[HSE06+D3(BJ)//r2SCAN+rVV10] supported Sn_2 cluster on bare α-Al2O3(0001), lowest form found, unreacted with the surface (remark: the same calculation in r2SCAN+rVV10 missed its lab check): −E_form per atom of the adsorbed cluster, relative to isolated adatoms (positive = stable) = 0.56 eV, E_(N−1) + E1 − EN (adsorbed clusters and isolated adatom) = 1.12 eV, per-atom atomisation energy of the adsorbed cluster into gas-phase atoms, leaving the clean slab = 2.48 eV
[ωB97M-V//r2SCAN+rVV10] N adatom on H-terminated Si(110), each top Si atom bearing one H, coverage 0.80 per nm², reacted: NH (with H from the surface, on Si) (remark: not checked against measurements; other products may be lower): reactive adsorption energy E_ads vs. gas-phase adsorbate (more negative = stronger binding) = -4.41 eV
[r2SCAN+rVV10] slab model of the orthorhombic Pbcn ZrO2 (110) surface (free-standing, 4 cation layers), indexed on a 5.0 × 5.6 × 5.2 Å cell, with 2 H2O taken up on each face per 39 Å² cell (remark: not checked against measurements; the Pbcn crystal isn't quite a minimum; it may have no barrier to the lower form; only metastable): mean cation–O bond length for 3-coordinate O at the surface = 2.12 Å, mean Bader charge of 3-coordinate oxygen at the surface = -1.33 e, mean cation–O bond length for 4-coordinate O at the surface = 2.23 Å, mean Bader charge of 4-coordinate oxygen at the surface = -1.35 e, mean metal–ligand bond length of surface OH species attached to 1 metal centre = 1.99 Å, mean Bader charge qB of surface OH ligands bound to 1 metal centre = -0.67 e
[r2SCAN+rVV10] bare Ru(0001) slab, (cyclopentadienyl)trimethoxohafnium adsorbed, 1.01 nm² cell: nearest-neighbour distance from the molecule's Hf to surface Ru = 2.62 Å, nearest-neighbour distance from the molecule's O to surface Ru = 2.10 Å, maximum adsorption-induced Hf–O bond stretching in the molecule = 12 %, q_Bader of the adsorbed molecule = -0.20 e